First-principles data

NH3-assisted hydrolysis of the Si–N bond in the silicon nitride cluster model Si(NH2)2F-N(SiH3)2 in aqueous solution, 3 added explicit waters, c(etchant) = 1 mol/L, along the associative path
functional: r2SCAN-D4/SMD//B3LYP-D4
remark: this method missed its lab check; the change with temperature is unreliable; probably overstates the barrier, as another protonated group would leave first; ωB97M-V's Si-N barriers are far below those from measured etch rates
per-bond log10 TST rate (rate in s⁻¹) for 1 M etchant at T = 80 °C: 3.0

zinc-blende CdTe (space group F-43m), interstitial H next to interstitial H, charge 0, atom: Te with 4 Cd at 2.83 to 2.86 Å, 3.3 Å from the defect
functional: r2SCAN ΔSCF
remark: such values missed their lab check, which had only other elements
binding-energy shift of the Te 3d photoemission peak from its position in the defect-free material: -0.04 eV
Te 3d initial-state CLS vs. defect-free bulk: -0.04 eV
final-state relaxation contribution to the Te 3d BE shift from the perfect-lattice value: 0.00 eV

corundum (aluminum(III) oxide), Zr-for-Al substitution complexed with a Ge-for-Al substitution, charge -2, atom: Al with 3 O at 1.79 Å, 2.5 Å from the defect
functional: PBEsol ΔSCF on r2SCAN geometries
remark: such values missed their lab check, which had only other elements; less sure, as charge may have moved towards the hole
binding-energy shift of the Al 2p photoemission peak from its position in the defect-free material: -1.19 eV

a 3-atom Sn cluster on a free monolayer of MoS2, with one top S in 16 missing, unreacted with the surface
functional: r2SCAN+rVV10
remark: this method missed its lab check; the flat form isn't level
E(heaped or upright) − E(flat-lying): 0.28 eV

second transition state in the aqueous cleavage of the Si-O bond of SiF3-OGa(OH)2(H2O) (a cluster model of a silicate of Ga) by HF2⁻, 3 further explicit waters, etchant at 1 mol/L, associative path; at this point: 2 H transfers
functional: ωB97M-V/SMD//B3LYP-D4
Wiberg bond order (WBO) of the silicon–oxygen bond to the leaving group: 0.65
IAO charge on the central Si atom: 2.06 e
intrinsic atomic orbital (IAO) charge of the departing oxygen: -0.89 e

bare Si(111), with adatoms and rest atoms (2×2), surface Si atom (bonded to 3 Si, and to Si of the adsorbate; 1.1 Å below the adsorbate-free surface's top heavy atom) beside reacted SiCl4 (split into Cl3Si (on Si) and Cl (on Si)), surface coverage 0.65 nm⁻²
functional: PBEsol ΔSCF on r2SCAN+rVV10 geometries
remark: its lab check passed, but had no case like this; the real surface's full reconstruction is left out; other products may be lower
Si 2p3/2 core-level binding energy (CLBE, from the surface's pre-adsorption vacuum level, aligned to one measured peak): 104.41 eV
Si 2p3/2 binding energy shift relative to the substrate peak: 0.18 eV

interstitial hydrogen in amorphous indium hafnium zinc oxide (In:Hf:Zn = 3:1:2), 145-atom supercell, sample 3, E_F at the CBM, referenced to ½H2
functional: DD-PBE0
remark: a learned potential made the glass; not checked against measurements; includes a lasting rearrangement of the glass
minimum E_form over sites (q = -1, hydroxyl next to 2 trapped electrons): -0.56 eV

TiSi(210) slab with one Sb atom substituted at the Ti site 5.1 Å below its Si/Ti-terminated surface, setting with a > c > b
functional: RPBE on rescaled rev-vdW-DF2 geometries
remark: the same calculation in rev-vdW-DF2 missed its lab check on pure metals
ΔE_sub (Sb from SbH3(g) − 3/2 H2(g), Ti to Ti(s)): 3.83 eV

amorphous Ga-Zn-O with Ga:Zn = 1:2, O atom (bonded to 4 Zn; 3.34 Å from the defect) at interstitial H (charge +1; as a hydroxyl; nearest metals Zn at 2.3 Å, Zn at 2.4 Å, Ga at 2.6 Å, Zn at 2.7 Å and Zn at 3.1 Å)
functional: r2SCAN
remark: such values missed their lab check; a learned potential made the glass; includes a lasting rearrangement of the glass; the sign means little, as η is near 1
¹⁷O quadrupolar coupling constant C_Q: -1.68 MHz
electric field gradient asymmetry parameter: 0.93

an O vacancy with added F near the interface of amorphous Al2O3 on β-Ga2O3(-201), 3.1 Å into the amorphous Al2O3 from interface 1
functional: HISS
remark: one site in one model; not checked against measurements
energy released on binding a free F atom, with the defect in charge state +1 both before and after: 7.54 eV

a shorted capacitor of polar (Pca21) ZrO2 (001) between Ti-ended TiN(111) electrodes, 8 cation planes thick, rock-salt TiN strained to fit the film, abrupt single-domain model, polarization counted from cubic fluorite, with 1/2 O removed and 1/2 F added for each outermost cation at its top interface, polarized away from the top interface
functional: LDA on r2SCAN+rVV10 geometries
remark: not checked against measurements; a band edge is near the Fermi level in r2SCAN+rVV10, so carriers may spill into the film
out-of-plane electric field E_z inside the film (negative if antiparallel to P): -2.0 MV/cm

cubic Ag (metallic silver) (space group Fm-3m), Sb at a substitutional site
functional: optB86b-vdW on r2SCAN geometries
remark: not checked against measurements
dissolution energy of Sb, referenced to bulk Sb: 0.08 eV

Si3Ge (P-4m2) doped with arsenic to 3.8×10²⁰ cm⁻³ (1.04% of the silicon sites), ordered alloy, periodic neutral dopants, 2Si+2Ge neighbor site, undoped r2SCAN lattice parameters, site sym. mm2, w/o SOC
functional: HSE06 on r2SCAN geometries
remark: not checked against measurements
calculated bandgap of the undoped material: 0.905 eV

Re diffusion along the (10-12)[1-210] symmetric tilt grain boundary in hcp Ru
functional: PBEsol
remark: the same calculation in r2SCAN missed its lab check
[1-210] diffusion activation energy, migration plus any defect formation: 4.05 eV
[10-1-1] diffusion activation energy, migration plus any defect formation: 4.48 eV
activation energy in the easiest direction minus the bulk value: -1.55 eV
Q_gb,min − Q_bulk + E_seg: -1.60 eV

reaction Pt(CH3)3Cp(g) + 5 chd(g) → Pt(s) + 5 C6H6(g) + CpH(g) + 3 H2(g) + 3 CH4(g), chd: 1,3-cyclohexadiene
functional: RPBE//rev-vdW-DF2
remark: this method missed its lab check, putting depositions too far uphill
reaction energy (electronic): -4.89 eV
Gibbs reaction energy at 200 °C, all gases at 1 bar each: -8.95 eV
Gibbs reaction energy at 300 °C, all gases at 1 bar each: -9.64 eV
Gibbs reaction energy at 400 °C, all gases at 1 bar each: -10.33 eV

hydroxylated bixbyite In2O3(111), with 3.4 bridging OH per nm², N atom (in C12H33HfN4; bonded to 2 C and Hf; N-C 1.47 Å, N-Hf 2.11 Å) of reacted Hf(NEtMe)4 (turned into C12H33HfN4 (with H from the slab, on O)), coverage 0.56 per nm²
functional: HSE06 ΔSCF on r2SCAN+rVV10 geometries
remark: not checked against measurements; other products may be lower
change in N 1s binding energy from its value for N bonded to 2 C and one Hf in tetrakis(ethylmethylamido)hafnium(IV) vapour: -0.17 eV

hydroxylated α-cristobalite SiO2(101) (single silanols, 4.9 OH/nm²), band of the Si-O stretch of O bonded to Hf and Si (mixed with the Hf-O stretch of O bonded to Hf and Si; one mode per cell) at the reacting site after the step O-HfCl3* + MeOH → O-HfCl2(OMe)* + HCl (earlier: HfCl4 binds at O-H and loses Cl as HCl), cell area 1.6 nm²
functional: r2SCAN+rVV10
remark: not checked against measurements; the product may have lower forms
integrated IR absorption intensity per cell, polarised along the surface normal: 150 km/mol

dissociation of adsorbed Co(CO)4 into adsorbed Co(CO)3 and CO on the Co/Si-terminated CoSi(100) surface bearing 5.1 CH3 per nm², surface cell area 1.17 nm²
functional: r2SCAN+rVV10//rev-vdW-DF2
remark: the same calculation in rev-vdW-DF2 missed its lab check on clean surfaces' barriers; a pose with a barely broken bond is lower; an adsorbed state may be short-lived; it may split as it lands; the barrier may be too low, as DFT didn't follow the whole path; no saddle was found on the path; the slab's lower magnetic state isn't used; the top lies below the separated reactants or products
peak energy of the proposed reaction pathway with respect to the adsorbed reactant: -0.03 eV

bare CoSi2(111), ending in a Si-Co-Si trilayer, ordered monolayer of the amine C4H11N (R-NH2 → RNH2*, R = butyl), 4.1 molecules per nm², 2 per cell
functional: r2SCAN+rVV10 on rev-vdW-DF2 geometries
remark: this kind of calculation missed its lab check; such changes were mostly too negative; not every molecule is bonded to the surface
coating-induced work function change: -2.46 eV

m-hafnium(IV) oxide, Cu interstitial defect complexed with a Sn-for-Hf substitution, ground-state configuration in each charge state
functional: r2SCAN
remark: not checked against measurements
trace of the relaxation volume tensor for q = +2, E_F at the VBM: 7.1 Å^3
relaxation volume of the defect with charge +2, electron chemical potential at the CBM: 8.8 Å^3

the reaction IrF6* → IrF5* + F* on Ir(211) precovered with 7.3 CO per nm², 1.09 nm² cell
functional: rev-vdW-DF2
remark: the layer has a lower arrangement that the search missed; the barrier may be too high, as the path starts above the reactants' lowest state; the layer rearranges into a higher form than its reference, and a lower one may exist
stretched Ir-F bond length in the TS geometry (bond breaking): 2.61 Å
transition-state imaginary-mode wavenumber with immobile slab atoms, sign dropped: 108 cm^-1
net Bader charge of the adsorbate at the transition state: -1.42 e
zero-point energy correction to the forward activation energy: -0.01 eV

amorphous In-Zn-O with In:Zn = 1:3, Zn atom (bonded to 4 O; 3.30 Å from the defect) at an O vacancy (charge +2; the missing O was bonded to 1 In and 3 Zn; nearest metals Zn at 2.2 Å, Zn at 2.4 Å, Zn at 2.4 Å, In at 2.6 Å and Zn at 3.1 Å)
functional: LAK on r2SCAN geometries
remark: such values missed their lab check; a learned potential made the glass
⁶⁷Zn quadrupolar coupling constant C_Q: -15.9 MHz

low-density a-InGaZnO4 model with ρ = 5.53 g·cm⁻³, O atom (bonded to 2 In and 1 Ga; 3.16 Å from the defect) at two interstitial H from a split H2 (charge 0; as one H on metal and a hydroxyl; the metals nearest to either H are Zn at 1.6 Å, Ga at 2.4 Å, Zn at 2.5 Å, Ga at 2.6 Å and Zn at 2.7 Å)
functional: LAK on r2SCAN geometries
remark: such values missed their lab check; a learned potential made the glass
¹⁷O quadrupolar coupling constant C_Q: 4.88 MHz

orthorhombic MoN (molybdenum mononitride) (space group Pnma), migration of the Ir interstitial, cell edges ordered b < c < a
functional: optB86b-vdW on r2SCAN geometries
remark: not checked against measurements; the perfect host can distort, which makes this less sure
migration barrier E_m (∥ [010]): 2.22 eV
migration barrier within the (100) plane: 2.51 eV
migration barrier in all three dimensions: 2.93 eV
solution energy at the highest saddle point, relative to bulk Ir: 10.30 eV